With DFT-PBEsol, we obtain for a single Mg atom adsorbed at the B step edge (triangular microfacet) of Ir(111) a step attachment energy at the ascending step edge, relative to the terrace (negative if bound to the step) of -0.711 eV. With r2SCAN+rVV10, we obtain for a lone Al adatom at a step of V(110) whose edge runs along a close-packed row (remark: the program warned about an electronic state) a step attachment energy at the ascending step edge, relative to the terrace (negative if bound to the step) of -0.560 eV.